Simulation summary

According to r2SCAN meta-GGA, Ti$_{2}$Fe$_{3}$Al in P4/mmm, tetragonal has a density of states within about 0.2 eV of the Fermi energy of 0.836 states/eV per atom.

According to SevenNet-0 (machine-learned potential), V2Mo in P63/mmc has a lowest optical phonon frequency at Γ (imaginary shown as negative) of 80.19 1/cm.

At the DFT-LDA level, Co5NiTe8 in F-43m shows a density of states within about 0.4 eV of the Fermi energy of 0.697 states/eV per atom.

At the MACE-MPA-0 (machine-learned potential) level, PtAg$_{3}$ in Pm$\bar{3}$m, cubic shows a mean atomic volume of 17 Å3/atom.

According to PET-OMat-S+D3(BJ) (machine-learned potential), HfS$_{2}$Br$_{2}$ in C2/m, monoclinic has a mean atomic volume of 25 Å3/atom.

According to HSE06 hybrid DFT, PtPdV$_{6}$Si$_{4}$ in Pm, monoclinic (under uniaxial strain of -1% in the [010] direction) has a density of states within about 0.4 eV of the Fermi energy of 0.418 states/eV per atom, an energy difference ΔE with respect to the unstrained lattice of 0.660 meV per atom and a longitudinal stress in uniaxial tension (+) or compression (−) of -1.468 GPa.

At the SevenNet-l3i5 (machine-learned potential) level, V4MoSi3 in I4/mcm shows a G$_{Hill}$ of 64.26 GPa, a VRH-averaged elastic modulus E of 174.2 GPa, an elastic modulus C$_{11}$ of 319.8 GPa, an elastic modulus C$_{12}$ of 153.4 GPa, an elastic modulus C$_{13}$ of 148.0 GPa and an elastic modulus C$_{33}$ of 273.6 GPa.

At the mBEEF level, TiNbN in P4/nmm, tetragonal shows a density of states within about 0.2 eV of the Fermi energy of 0.425 states/eV per atom.

At the HSE06 hybrid DFT level, Ag$_{2}$GeSTe$_{2}$ in Cmc2$_{1}$, orthorhombic shows a theoretical band gap E$_{g}$ of 0.7 eV.

At the HSE06 hybrid DFT level, Ti$_{4}$NbN$_{5}$ in I4/mmm, tetragonal (cell parameters taken from Ti$_{4}$CrN$_{5}$) shows a theoretical band gap E$_{g}$ of 0.0 eV.

According to PET-MAD-S 1.6 (machine-learned potential), W$_{3}$TiC$_{2}$Ge$_{2}$ in P3m1, trigonal (cell parameters taken from Nb$_{3}$TiC$_{2}$Ge$_{2}$) has a K$_{0}$ of 139 GPa.

At the r2SCAN meta-GGA level, monoclinic Zn4TeSSe2 in Cm, monoclinic (uniaxial strain ∥ [010]: -2.4%) shows a theoretical direct band gap of 1.265 eV.